First-principles data

At the r2SCAN+rVV10 level, a C atom (in C4H12NO3Si; bonded to 2 H, O and Si) of the adsorbed product of the step O-SiMe2(NMe2)* + O3 → O-SiMe(NMe2)(CH2-OOOH)* (earlier: SiMe2(NMe2)2 binds at O-H and loses NMe2 as HNMe2) on low-cristobalite SiO₂ (101) facet terminated by single silanols at 4.9/nm² (adsorbate coverage of 0.61 per nm²) (remark: the product may have lower forms) shows a bond length C-H of 1.10 Å, a bond length C-O of 1.41 Å, a bond length C-Si of 1.89 Å and a height above the adsorbate-free surface's top heavy atom of 2.2 Å. According to HSE06-D3(BJ)//r2SCAN+rVV10, the reaction Ge2H5* → GeH* + GeH4(g) (elimination from an adsorbed fragment; the group's GeH3 leaves with one of its own H atoms) at the two atoms of one dimer (Ge-Ge2H5 and Ge-H) on hydrogen-passivated (2×1) reconstruction of the silicon (001) surface, outside the reaction site (slab model with a 2.36 nm² lateral cell) (remark: not checked against measurements) has a reaction energy (to the separated products) of 1.67 eV, a reaction energy (to the adsorbed products, before desorption) of 1.34 eV and a desorption energy of the gaseous product of 0.33 eV.